Calculated properties

The reaction Si-O + CH3OH → Si-OCH3 + H-O of one molecule with one Si-O bond in Zn$_{2}$SiO$_{4}$ glass (at one 1.66 Å bond picked for a low transition state and for a low product, with the attacked Si bonded to 4 O, and the leaving O to 1 Si and 2 Zn at angles of 125° and 130° to the bond) was studied in PBE0-D3(BJ) on r2SCAN+rVV10 geometries (remark: a learned potential made the glass; the highest of 2 saddles), where its theoretical transition-state band gap at Γ equals 4.85 eV.

Tc on Hf's site in monoclinic HfO2 (P21/c) (charge -2, spin 1/2, about C1 symmetry, nucleus: O with 3 Hf at 2.08 to 2.12 Å, 2.66 Å from the atom with the most spin) was studied in HSE06, where its ¹⁷O hyperfine coupling (A$_{xx}$ + A$_{yy}$ + A$_{zz}$)/3 equals -33.2 MHz, its electron–nuclear dipolar coupling constant T for ¹⁷O (A∥ = A$_{iso}$ + 2T) equals -5.66 MHz, its ¹⁷O quadrupolar coupling constant C$_{Q}$ equals 1.55 MHz, its electric field gradient asymmetry parameter equals 0.50, its site spin magnetisation (Voronoi-cell integration) equals 0.041 electrons and its site-projected net spin of s character (PAW sphere) equals 0.004 electrons.

The band of the O-H stretch of weakly hydrogen-bonded OH bonded to Si (the higher in wavenumber of 2 such; one mode per cell) at the reacting site after the step O-MoOCl3* + NH3 → O-MoOCl2(NH2)* + HCl (earlier: MoOCl4 binds at O-H and loses Cl as HCl) on α-cristobalite SiO2(101) with 4.9 single silanols per nm² (1.6 nm² cell) was studied in rev-vdW-DF2 (remark: the product may have lower forms), where its mean internuclear distance r of the bonds taking part in the stretch equals 0.975 angstrom.

Within LDA, the polar Pca2₁ phase of HfO$_{2}$ with 6.25 cat.% Ba and compensating vacancies on 3.12% of O sites (ε$_{biax}$ = -2%, (001) film, one Hf$_{30}$Ba$_{2}$O$_{62}$ SQS, monodomain, axes: 1 long, 3 along P (P = 0 in fluorite)) (remark: not checked against measurements) is found to have an elastic constant C$_{11}$ of 430 GPa, an elastic constant C$_{22}$ of 342 GPa, an elastic constant C$_{33}$ of 373 GPa, an elastic constant C$_{23}$ of 132 GPa, an elastic constant C$_{13}$ of 142 GPa and an elastic constant C$_{12}$ of 185 GPa.

C2H2 adsorbed on Si(111), with one H on each top Si atom (coverage 0.87 per nm², intact) was studied in r2SCAN+rVV10 (remark: some Bader basins are ill defined), where its net atoms-in-molecules (Bader) charge on the adsorbate equals 0.00 e.

A Zn atom (bonded to 4 O; 2.97 Å from the defect) at interstitial H (charge -1; as H on metal; nearest metals Zn at 1.7 Å, In at 1.9 Å, Zn at 2.7 Å, Zn at 2.8 Å and Zn at 3.0 Å) in a-In-Zn-O (cation ratio In:Zn = 1:5) was studied in HSE06 on r2SCAN geometries (remark: such values missed their lab check; a learned potential made the glass; usually not the lowest form at this charge; includes a lasting rearrangement of the glass), where its QCC C_Q for Zn-67 equals -16.0 MHz.

Within RPBE//rev-vdW-DF2, the reaction N2H4* → NH2NH* + H* on Rh(111) precovered with 1.9 (Cp) per nm² (1.57 nm² cell) (remark: the clean surface's cell may differ in width) is found to have a change in apparent activation energy relative to the clean surface, both measured from the gas phase of 0.38 eV.

An ordered monolayer of the thiol C12H10S (R-SH → RS* + ½ H2, R = biphenyl-4-yl) on bare Ir(111) (4.49 molecules per nm², 2 per cell) was studied in optB88-vdW on rev-vdW-DF2 geometries (remark: this kind of calculation missed its lab check; such changes were mostly too negative; noisy by about 0.05 eV), where its ΔΦ equals -2.13 eV.

SiH$_{2}$CH$_{3}$ on CH$_{3}$-covered, Si-terminated Mo$_{3}$Si(110) (CH$_{3}$ coverage 7.4 nm⁻²) (A = 1.35 nm²) was studied in rev-vdW-DF2 (remark: this method missed its lab check on clean surfaces; the layer has a lower arrangement that the search missed), where its E$_{f}$ [CH$_{4}$(g)/SiH$_{4}$(g)/H$_{2}$(g) reference] equals -0.22 eV and its change in E$_{ads}$ with respect to the pristine surface (positive = less strongly bound) equals 0.86 eV.

Within PBEsol ΔSCF on HSE06 geometries, an O atom (bonded to 2 Si at 1.66 to 1.67 Å with an angle of 164°; 2.7 Å from the defect's centre; 2.8 Å into the amorphous SiO2 from the Si0.75Ge0.25/SiO2 interface at the channel's lower face) at interstitial H (charge +1; 2.8 Å into the amorphous SiO2 from the SiO2/HfO2 interface nearest the channel's lower face) in a stack of Si$_{0.75}$Ge$_{0.25}$(001) channel strained to Si with HfO$_{2}$/SiO$_{2}$ as gate dielectric (remark: atoms' shifts narrowly missed their lab check; one small model of the interface; the alloy is an ordered stand-in) is found to have a ΔE$_{B}$(O 1s) relative to the average inside the defect-free amorphous SiO$_{2}$ on the upper channel surface of 0.80 eV, an initial-state part of the O 1s CLS referenced to the defect-free amorphous SiO$_{2}$ mean line on the channel's upper face of 1.12 eV and a final-state (core-hole screening) term of the O 1s binding-energy shift relative to the average line in the amorphous SiO$_{2}$ on the channel's top face without the defect of -0.32 eV.

Within detailed balance with unit sticking on r2SCAN+rVV10//rev-vdW-DF2, HCN adsorbed on the Pt (111) facet (remark: the same calculation in rev-vdW-DF2 missed its lab check on binding energies) is found to have a lg(k$_{des}$/s⁻¹) at T = 200 °C of 2.6, a lg(k$_{des}$/s⁻¹) at T = 300 °C of 5.0 and a lg(k$_{des}$/s⁻¹) at T = 400 °C of 6.7.

Within rev-vdW-DF2, HCN adsorbed on Cl-precovered (3.9 nm⁻²) Si-terminated NbSi$_{2}$(10$\bar{1}$2) (A = 1.53 nm²) (remark: this method missed its lab check on clean surfaces) is found to have an adsorption energy E$_{ads}$ (negative = bound) of -2.14 eV and a change in E$_{ads}$ with respect to the pristine surface (positive = less strongly bound) of 0.04 eV.

Within LAK on r2SCAN geometries, 4H-SiC:Mg (P63mc, [Mg] = 1.3×10²¹ cm⁻³, 2.78% of C sites) (periodic array of neutral dopants, site beside 4 Si (quasi-cubic), at the undoped r2SCAN lattice, site symmetry 1, no spin-orbit coupling) (remark: not checked against measurements; another form is close in energy, and other methods may prefer it; other states lie between the host-like edges) is found to have a theoretical E$_{g}$(doped) − E$_{g}$(undoped), taken between host-like band edges of 0.237 eV.

Within r2SCAN with a full core hole, an O atom (neighbours Zn at 1.99 Å (which has 4 O), In at 2.14 Å (6 O), In at 2.23 Å (6 O), In at 2.25 Å (5 O)) in amorphous indium gallium zinc oxide with an atomic ratio of In:Ga:Zn = 3:1:2 (pristine, quenched model 5, 1 eV broadening, energies calibrated against the measured ZnO peak) (remark: not checked against measurements; a learned potential made the glass) is found to have a cross section at the 1st of 3 maxima in the O K-edge NEXAFS spectrum of 1.11 Mb, an O K-edge absorption cross section at the 2nd of 3 peaks of 0.99 Mb and a photoabsorption cross-section σ at the 3rd of 3 O K-edge peaks of 0.41 Mb.

the gas-phase reaction MoCp2 + Si(OH)(OSiH3)3 → MoH(OSi(OSiH3)3)Cp2 (second reactant: a molecular model of a lone silanol; surface modeled: silica) was studied in ωB97M-V//ωB97X-D3(BJ), where its Eckart tunnelling factor κ for the highest singlet-path TS at 100 °C equals 2.8, its Eckart tunnelling factor κ for the highest singlet-path TS at 200 °C equals 1.9, its Eckart tunnelling factor κ for the highest singlet-path TS at 300 °C equals 1.5 and its Eckart tunnelling factor κ for the highest singlet-path TS at 400 °C equals 1.4.

Within G0W0@ωB97X-D3(BJ)//ωB97X-D3(BJ), gaseous ZnMe(hfac) (name: (hexafluoroacetylacetonato)(methyl)zinc) (remark: not checked against measurements) is found to have an E$_{B}$ of occupied level 20 (numbered from the HOMO, degenerate levels grouped) of 18.9 eV, an E$_{B}$ of occupied level 21 (numbered from the HOMO, degenerate levels grouped) of 19.0 eV, an E$_{B}$ of occupied level 22 (numbered from the HOMO, degenerate levels grouped) of 20.7 eV, an E$_{B}$ of occupied level 23 (numbered from the HOMO, degenerate levels grouped) of 21.3 eV, an E$_{B}$ of occupied level 24 (numbered from the HOMO, degenerate levels grouped) of 22.0 eV and an E$_{B}$ of occupied level 25 (numbered from the HOMO, degenerate levels grouped) of 22.4 eV.